{"compound": "the reaction CFO* → CF* + O* on Rh(211)", "method": "harmonic transition-state theory on RPBE//rev-vdW-DF2", "log10(k_f/s⁻¹) at 200 °C": -4.8, "log10(k_f/s⁻¹) at 300 °C": -1.9, "log10(k_f/s⁻¹) at 400 °C": 0.2, "log10 k_b (s⁻¹ per site, unit coverages) at 300 °C": -1.2}